alpha-germanium monoselenide, point defect Ga_Ge / r²SCAN+rVV10 / d_min(Ga–Se), q = +1 2.33 Å / off-center displacement of Ga (charge state +1) 0.89 Å / d_min(Ga–Se), q = 0 2.52 Å / off-center displacement of Ga (charge state 0) 0.18 Å / d_min(Ga–Se), q = -1 2.68 Å / off-center displacement of Ga (charge state -1) 0.35 Å